## Hf2TeS3Cl4 [Cm, no. 8]
r²SCAN+D3(BJ) results
m_e*: 0.87 m_e

## ordered K0.5Li0.5CuBr2 (001) surface [I222, no. 23], film 12.5 angstroms in thickness
vdW-DF3-opt2 results
remark: doubtful: it includes the strain energy of another functional's geometry
surface energy γ: 0.18 J/m²

## Pd4Ag3 [I4/mmm]
r2SCAN results
electronic DOS in a window of about ±0.2 eV centered on the Fermi energy: 0.726 states/eV per atom

## hafnium niobium vanadium nitride (HfNb2VN4) [P3m1, no. 156], neutral v_N defect (next to 3 Hf and 3 Nb), 32 atoms per supercell
WC results
electronic DOS in a window of about ±0.4 eV centered on the Fermi energy: 0.397 states/eV per atom

## barium arsenide (BaAs3) [P21/c, no. 14]
LDA results
remark: doubtful: it includes the strain energy of another functional's geometry
E_f: -0.64 eV/atom

## tantalum silicide (Ta2Si) [I4/mcm, no. 140], (100) surface plane, film 15.3 angstroms in thickness
r²SCAN+SOC results
electronic DOS in a window of about ±0.2 eV centered on the Fermi energy: 0.633 states/eV per atom

## ordered Sc0.875Al0.125N [P2/m, no. 10], neutral V_Sc defect (site 3 of 5), 32 atoms per supercell
HSEsol results
remark: doubtful
total spin moment m_s of the cell: 3 Bohr magnetons

## erbium manganese oxide (ErMnO3) [Pnma, no. 62], (001) surface plane, film 5.2 angstroms in thickness
PBEsol results
work function: 5.22 eV

## YIr6Ge3Si [P-6m2, no. 187], neutral Ir_i defect, 33-atom host supercell, chemical potentials taken from the elemental phases
HSE06 results
remark: doubtful: it includes the strain energy of another functional's geometry
ΔE_f: 4.00 eV

## Y-Pt-Al compound YPt2Al3 [P6/mmm, no. 191], Cd_Al defect, on 1 of 18 sublattice sites
rVV10 results
electronic DOS in a window of about ±0.4 eV centered on the Fermi energy: 0.414 states/eV per atom

## La-Au-Bi compound LaAu9Bi2 [C2/m, no. 12]
SOGGA results
electronic DOS in a window of about ±0.4 eV centered on the Fermi energy: 0.429 states/eV per atom

## indium selenide (In3Se4) [C2/m, no. 12]
LDA results
electronic DOS in a window of about ±0.2 eV centered on the Fermi energy: 0.213 states/eV per atom